Computed values

According to r2SCAN+rVV10, Bi replacing Ca in rhombohedral CaMgSc4O8 [R3m] (substituted fraction x = 1/4) has a ΔE_sub of 7.56 eV.
At the HSEsol level, hexagonal Fe6SiGe2 (10-10) [P-62m] (5.6 Å thick film) shows a magnetic moment of 1.78 μB/atom.
According to hybrid DFT (HSE06), a neutral vacancy on the Ag sublattice in rhombohedral PtAgBi6 [R-3] (32-atom supercell, elemental reference states) (remark: doubtful: it includes the strain energy of another functional's geometry) has an E_f of 0.62 eV.
According to BEEF-vdW, rhombohedral Ir3Co (11-20) [R-3m] (8.0 Å thick film) has a magnetic moment of 0.46 μB/atom.
At the DFT (LDA) level, cubic PtPd6Ag [Fm-3m] shows a density of states within about 0.4 eV of the Fermi energy of 1.373 states/eV per atom.
According to vdW-DF-cx, a neutral vacancy on the In sublattice (site 3 of 7) in triclinic In7GaPAs7 [P1] (supercell size: 32 atoms) (remark: doubtful) has a net spin magnetic moment per cell of 0.130 μB and a largest single-site spin moment (m_max) of 0.053 μB.
At the DFT (r2SCAN) level, neutral interstitial O in orthorhombic W3MoSi8 [Cmmm] (supercell size: 24 atoms) shows a largest host-atom relaxation distance of 0.209 Å.
At the hybrid DFT (HSE06) level, rhombohedral Au2Sn3 (10-10) [R-3c] (8.4 Å thick film) (remark: doubtful: it includes the strain energy of another functional's geometry) shows a specific surface energy of 0.42 J m-2.